At the CAM-B3LYP level, monoclinic Pb7S6Se2Sn (space group C2/m) (biaxially strained by -1.5% in the (100) plane) shows a computed E_g^dir of 2.916 eV.
At the HSE06 level, rhombohedral MgPb3SnTe5 (space group R3m) shows a computed E_g^dir of 0.986 eV.
At the HSE06+D3(BJ) level, monoclinic MoReSe6Ta (space group Cm) ([001], [010] shear strain component = +2.25%) shows a computed E_g^dir of 1.393 eV.
According to HSE06, B3P2As (space group Pmm2) (at 4 GPa) has a computed E_g^dir of 2.040 eV.
According to HSE06, β-germanium nitride (biaxially strained by +2% in the (11-20) plane) has a computed E_g^dir of 3.579 eV, a hole eff. mass (directional harmonic avg.) of 1.524 m₀, a total energy per atom referenced to zero strain of 10.91 meV atom⁻¹ and a mean in-plane stress σ_∥ (positive = tensile) of 7.158 GPa.
According to LAK, wolframite indium tantalate (space group P2/c) (uniaxial strain ε = -3% along [100]) has a computed E_g^dir of 4.597 eV.
According to PBEsol, hexagonal KNbS2 (space group P-6m2) has a computed E_g^dir of 1.375 eV.
At the TASK level, tetragonal GeSrTe2 (space group P4/mmm) shows a computed E_g^dir of 1.032 eV.
According to HSE06, trigonal AlB2Ga5N8 (space group P3m1) (under 3 GPa) has a computed E_g^dir of 4.070 eV and a hole eff. mass (directional harmonic avg.) of 0.663 m₀.
At the WC level, trigonal Cd5SSe5Zn (space group P3m1) (biaxially strained by -3% in the (0001) plane, cell otherwise fixed) shows a computed E_g^dir of 0.638 eV.
According to DD-r2SCANH, trigonal ordered WS0.5Se1.5 (space group P3m1) has a computed E_g^dir of 1.717 eV.
At the r2SCAN level, SiGe5N8 (space group Pm) (+5.4% shear strain between [001] and [010]) shows a computed E_g^dir of 2.990 eV.